DFT results

DFT (r2SCAN) gives monolayer SnS in the SnS-type structure (at +4% biaxial strain, in a form that is relaxed from a start with the two planes slid opposite ways, and the metals close together between the chalcogens, on the polar form's lattice) (remark: not checked against measurements) a relative energy (polar phase set to zero) of 205.95 meV per 4-atom cell.
DFT (r2SCAN) predicts that SiGe (F-43m) with Mg on 6.25% of the Ge sites (1.5×10²¹ cm⁻³) (ordered alloy, periodic array of neutral dopants, at the undoped r2SCAN lattice, no spin-orbit coupling) (remark: not checked against measurements) has a depth of E$_F$ below the valence-band edge for rigid undoped-host bands with the same hole count of 0.673 eV and a DOS at the Fermi level in the rigid-band approximation (undoped host, same hole density) of 7.8e+21 per eV per cm³.
DFT (r2SCAN) gives gallium diffusion along the (10$\bar{1}$1)[1$\bar{2}$10] symmetric tilt grain boundary in hexagonal close-packed ruthenium (remark: this method missed its lab check) an Arrhenius activation energy for diffusion along [1$\bar{2}$10], including any point-defect formation term of 3.79 eV, an Arrhenius activation energy for diffusion along [10$\bar{1}$$\bar{2}$], including any point-defect formation term of 4.48 eV, a minimum activation energy over directions, referenced to bulk diffusion of -0.87 eV and an activation energy of the triple product sδD_gb minus that of bulk diffusion (easiest direction) of -1.46 eV.
harmonic transition-state theory on r2SCAN+rVV10//rev-vdW-DF2 gives the surface reaction CH$_3$CH$_2$CH$_2$CH$_3$* → CH$_3$CH$_2$CH$_2$CH$_2$* + H* over θ-CuAl$_2$(101) (Al/Cu termination) (remark: the same calculation in rev-vdW-DF2 missed its lab check on barriers) a base-10 logarithm of the forward reaction rate constant in s⁻¹ at 200 °C of -2.5, a base-10 logarithm of the forward reaction rate constant in s⁻¹ at 300 °C of 0.0, a base-10 logarithm of the forward reaction rate constant in s⁻¹ at 400 °C of 1.7, a log₁₀(k_−1/s⁻¹), reverse step, per site with θ = 1 for each reacting adsorbate, T = 300 °C of -0.4 and a log10 of the reactive sticking coefficient at 300 °C of -12.6.
rev-vdW-DF2 predicts that an adsorbed Cl atom on Co/Si-terminated CoSi(100) in the presence of preadsorbed Si (16.2 atoms nm⁻²) (1.17 nm² cell) (remark: the surface itself rearranges; the layer rearranges into a lower form than its reference; the layer is metastable) has a shortest Cl–Si bond length between adsorbate and surface of 2.09 Å.
transition-state theory on r2SCAN+rVV10 predicts that the reaction GeCl4(g) → GeCl3* + Cl* (dissociative adsorption; GeCl3 goes to the Sn atom and Cl to the Ge atom) at neighbouring atoms of two dimers in one row (bare Ge and bare Sn) on otherwise H-covered Ge(001) with a (2×1) reconstruction (2.56 nm² cell) (remark: this method missed its lab check on barriers; a lower path may exist) has a base-10 logarithm of the per-site rate (s⁻¹, per free site) of barrier crossing from the gas at 1 Torr and 300 °C of 2.1, a base-10 logarithm of the per-site rate (s⁻¹, per free site) of barrier crossing from the gas at 1 Torr and 400 °C of 2.0, a base-10 logarithm of the per-site rate (s⁻¹, per free site) of barrier crossing from the gas at 1 Torr and 500 °C of 2.0, a log10 of the rate constant in s⁻¹ from the adsorbed state at 300 °C of 9.5, a log10 of the rate constant in s⁻¹ from the adsorbed state at 400 °C of 9.9 and a log10 of the rate constant in s⁻¹ from the adsorbed state at 500 °C of 10.2.
r2SCAN ΔSCF predicts that the vacancy-silver pair (Va$_{S}$–Ag$_{Zn}$) in zinc-blende ZnS (charge +1, atom: S with 3 Zn at 2.28 to 2.31 Å and 1 Ag at 2.42 Å, 2.4 Å from the defect) (remark: such values missed their lab check, which had only other elements) has a S 2p core-electron binding energy shift (ΔCEBE) relative to the pristine lattice of -0.05 eV, an initial-state component of the sulfur 2p XPS chemical shift, referenced to the defect-free host of -0.04 eV and a screening contribution to the S 2p binding-energy shift with respect to the pristine crystal of -0.01 eV.
DFT (PBEsol) predicts that Cl diffusion along the Σ19 (331)[1-10] symmetric tilt grain boundary in fcc Cu (remark: the same calculation in r2SCAN missed its lab check) has a migration barrier of the Cl_Cu–V_Cu complex in the [1$\bar{1}$0] direction of 0.84 eV, a migration barrier of the Cl_Cu–V_Cu complex in the [11$\bar{6}$] direction of 0.86 eV, a migration energy of the Cl interstitial or interstitialcy along [1$\bar{1}$0] of 0.22 eV and a migration energy of the Cl interstitial or interstitialcy along [11$\bar{6}$] of 0.91 eV.